DFT results

[PBEsol] Ti₂SiO₆ [P3̄1m]: calculated band-gap energy = 1.3 eV
[HSE06] K₂MnCl₄Br₂ [I4/mmm]: cell volume per atom = 28 Å³/atom
[SevenNet-l3i5 (machine-learned potential)] Ba₂CoZnN [P4/mmm]: C44 = 15.40 GPa, ν (Hill average) = 0.260, longitudinal acoustic velocity (polycrystalline average) = 3.705 km s⁻¹, polycrystalline shear wave velocity = 2.111 km s⁻¹, θD^el = 239.1 K
[MACE-MPA-0 (machine-learned potential)] Li₃VS₃Se [R3m]: frequency of the highest optical mode at Γ in the computed cell = 490.9 1/cm
[PBEsol] YCuAl [C2/m]: calculated band-gap energy = 0.0 eV
[HISS] IrCo [Fddd]: net magnetic moment μ = 1.1 μ_B/atom
[r2SCAN] Mg₂Cd₂HgTe₅ [R3m]: formation energy per atom = -0.7 eV per atom
[HSE06] Zr3VCN [Imm2]: density of states within about 0.2 eV of the Fermi energy = 0.343 states/eV per atom